DFT results

CdGaSc (space group P-6m2, hexagonal), in the ScAgGa lattice by HSE06 hybrid DFT => density of states within about 0.2 eV of the Fermi level 0.382 states/eV per atom, mean Fermi velocity 8.290 10⁵ m/s
TbPtBi (space group F-43m), on the lattice of TbPtSb by r2SCAN meta-GGA => density of states within about 0.2 eV of the Fermi level 0.068 states/eV per atom, spin polarisation near the Fermi level -66.92 %, largest spin moment on one atom 5.864 μB
cubic Nb3Sn, +2.4% [001] uniaxial strain by MS-PBEl => density of states within about 0.2 eV of the Fermi level 1.182 states/eV per atom
CuIMgP (space group Pmm2, orthorhombic) by r2SCAN meta-GGA => density of states within about 0.2 eV of the Fermi level 0.473 states/eV per atom, mean Fermi velocity 3.295 10⁵ m/s
Fe3CoSi4 (space group R3) by HSE06 hybrid DFT => density of states within about 0.2 eV of the Fermi level 0.140 states/eV per atom, spin polarisation near the Fermi level 85.98 %, largest spin moment on one atom 1.852 μB
Cd5Cu3 (space group I4mm) by r2SCAN meta-GGA => density of states within about 0.2 eV of the Fermi level 0.233 states/eV per atom
HfPtSe3Te (space group Cm, monoclinic), under 1.5 GPa by vdW-DF-C09 => density of states within about 0.2 eV of the Fermi level 0.241 states/eV per atom
N2Sc3Sn2Ti (space group P3m1, trigonal) by r2SCAN+SOC => density of states within about 0.2 eV of the Fermi level 0.386 states/eV per atom